DFT results

formula  symmetry  method  result
Sc₃InO₆(111) surface  Ia3̄, #206  r²SCAN  ionization potential 6.46 eV
CuCoTe₂  P3̄m1, #164  r²SCAN  density 8.10 g/cm³; cohesive energy 3.31 eV/atom; states at Fermi level 0.357 per eV per atom
RbAu  Fm3̄m, #225  r²SCAN  electronic permittivity by r2SCAN 3.83
DyZnGa  P63mc  r²SCAN  resistivity at 300 K of a square wire 8 nm wide in r2SCAN 47.8 μΩ cm
NbIr₂B₂  R3m, #160  Meep, on r²SCAN  contrast of the mask's dense lines 93.4 %; mask's difference in best focus between two pitches 7.7 nm
PdAu₂SiSe₄  Ibam, #72  HSE06  computed least direct gap 1.42 eV
Na₂NiO₂  Immm, #71  r²SCAN+U  energy of formation -1.34 eV per atom
Sn₂Te₃  R3̄m, #166  Eliashberg theory (on r²SCAN's linear response, with PBEsol's spin-orbit correction)  coherence length without defects in r2SCAN, with any correction for spin-orbit coupling 130 nm; product of λ and the phonons' mean square energy in r2SCAN, with any correction for spin-orbit coupling 59 meV²; logarithmic mean energy of the phonons that couple in r2SCAN, with any correction for spin-orbit coupling 6.4 meV